- orthorhombic ZnSb, (010) surface, film thickness 7.8 Å: DFT-LDA surface energy per unit area 0.48 J m-2
- LaCuOSe (space group P4/nmm), (100) surface, 4.1 Å film: DFT (PBEsol) (remark: doubtful: it includes the strain energy of another functional's geometry) surface energy per unit area 0.72 J m-2
- WC-type TaC, (112̄0) surface, film thickness 6.0 Å: PET-MAD-S 1.6 (machine-learned potential) surface energy per unit area 2.79 J m-2 [measured: TaC (phase not stated): mean surface energy = 1.29 J/m² (1373 K)]
- HfPtSi (space group Pnma), (010) surface, film thickness 7.7 Å: DFT (PBEsol) surface energy per unit area 2.54 J m-2
- half-Heusler ZrPdSn, (110) surface, film thickness 6.7 Å: vdW-DF-cx (remark: doubtful: it includes the strain energy of another functional's geometry) surface energy per unit area 2.01 J m-2
- ferroelectric orthorhombic HfO₂, (100) surface, film thickness 7.8 Å: DFT (PBEsol) (remark: doubtful: a label or description may not fit the structure that was computed) surface energy per unit area 1.54 J m-2
- ordered FeGe₀.₅Si₀.₅ (space group P2₁), (001) surface, film thickness 13.8 Å: DFT (PBE) surface energy per unit area 1.79 J m-2
- MnP-type PdGe, (100) surface, film thickness 5.9 Å: MACE-MPA-0 (machine-learned potential) surface energy per unit area 1.23 J m-2
- Au (space group Fm3̄m), (311) surface, film thickness 11.1 Å: PET-OMat-S (machine-learned potential) surface energy per unit area 0.80 J m-2 [measured: Au (Fm-3m): mean surface energy = 1.39 J/m² (at the melting point)]
- Fe (space group Fm-3m), (001) surface, 8.5 Å film: EAM (force field) surface energy per unit area 1.57 J m-2 [measured: Fe (bcc, Im-3m): mean surface energy = 2.1 J/m²]
- InGa2ScN4 (space group P3m1), (11-20) surface, 5.0 Å film: DFT (PBEsol) surface energy per unit area 1.54 J m-2
- stishovite (SiO₂) (space group P4₂/mnm), (001) surface, film thickness 6.7 Å: MACE-MPA-0 (machine-learned potential) surface energy per unit area 2.70 J m-2 [measured: SiO2 (amorphous): mean surface energy = 0.259 J/m² (296 K, heat of solution)]
- matlockite-type SrFBr (space group P4/nmm), (100) surface, film thickness 10.4 Å: DFT (PBE) surface energy per unit area 0.45 J m-2
- HgCd₂S₂Se (space group P3m1), (112̄0) surface, film thickness 8.5 Å: r2SCAN meta-GGA (remark: doubtful: it includes the strain energy of another functional's geometry) surface energy per unit area 0.33 J m-2
- Ni₂CuSn (space group Ama2), (100) surface, film thickness 6.5 Å: MACE-MPA-0 (machine-learned potential) surface energy per unit area 1.18 J m-2
- ordered SnSe₀.₅Te₀.₅ (space group R3̄m), (112̄0) surface, film thickness 4.3 Å: DFT-LDA (remark: doubtful: it includes the strain energy of another functional's geometry) surface energy per unit area 0.31 J m-2
- α-NaAlO2 (space group R-3m), (11-20) surface, 4.3 Å film: PBEsol+D3(BJ) (remark: doubtful: it includes the strain energy of another functional's geometry) surface energy per unit area 2.35 J m-2
- PtTe₂ (space group P3̄m1), (101̄0) surface, film thickness 10.5 Å: AM05 surface energy per unit area 0.65 J m-2
- InAlGa₂P₄ (space group Cm), (010) surface, film thickness 4.0 Å: DFT (PBEsol) (remark: doubtful: it includes the strain energy of another functional's geometry) surface energy per unit area 0.63 J m-2
- rock-salt ScN, (110) surface, film thickness 14.2 Å: DFT (PBEsol) surface energy per unit area 2.95 J m-2
- AuCuSn2 (space group P-3m1), (11-20) surface, 6.5 Å film: DFT (PBEsol) (remark: doubtful: it includes the strain energy of another functional's geometry) surface energy per unit area 0.91 J m-2
- Pb₃C₂Ge (space group P3m1), (112̄0) surface, film thickness 4.0 Å: DFT-LDA (remark: doubtful: it includes the strain energy of another functional's geometry) surface energy per unit area 0.70 J m-2
- CsNiCl3-type CsCdBr₃, (101̄0) surface, film thickness 19.8 Å: SevenNet-l3i5+D3(BJ) (machine-learned potential) surface energy per unit area 0.14 J m-2
- Hf₂S (space group P6₃/mmc), (101̄0) surface, film thickness 8.8 Å: PET-OMAD-S (machine-learned potential) surface energy per unit area 1.97 J m-2